DFT results

According to RPBE-D3//r²SCAN+rVV10, HfBr₄ on trimethylsilylated α-cristobalite SiO₂(101) (2.4 OSiMe3 and 2.4 OH per nm²) (coverage 0.61 per nm², intact) (remark: not checked against measurements; distant slab atoms move, so it may depend on the cell's size; one of several forms of this termination) has an E_ad (negative values indicate attraction to the surface) of -0.49 eV.